DFT results

Task: estimate the HSE03 result for Al5N2P2As in R3m (-3% uniaxial strain along [1-100]).
Answer: theoretical band gap 0.00 eV

Task: estimate the r2SCAN+rVV10 result for Ti$_{2}$IrNiCu$_{2}$Al$_{2}$ in P-4m2, No. 115.
Answer: theoretical band gap 0.00 eV

Q: What does PBEsol give for Si in C2/m, No. 12 ((001) plane strained biaxially by +3%)?
A: The theoretical band gap is 0.00 eV.
As measured, unstrained Si (phase not stated) has a band gap of 1.12 eV (near room temperature).

Q: What does HSE06 give for ZrTiAg2In2 in P-4m2?
A: The theoretical band gap is 0.17 eV.

Q: What does HSE06 give for anosovite-type Ta$_{3}$N$_{5}$ ((010) plane strained biaxially by +1.5%)?
A: The theoretical band gap is 2.03 eV.

Q: What does LC-ωPBE give for cubic antiperovskite Na$_{3}$OI?
A: The theoretical band gap is 8.71 eV.

Q: What does HSE06 give for CuPt-ordered InAlP$_{2}$ in R3m, No. 160 (uniaxial [0001] strain of -1%)?
A: The theoretical band gap is 2.10 eV.
In the lab, Al0.5In0.5P (alloy, F-43m) shows a smallest direct gap of 2.61 eV (film, 6e+17 carriers per cm³, p-type cladding layer in laser structure, photoreflectance).

Q: What does PBEsol give for antiperovskite Ca3AuN (-1.2% uniaxial strain along [001])?
A: The theoretical band gap is 0.00 eV.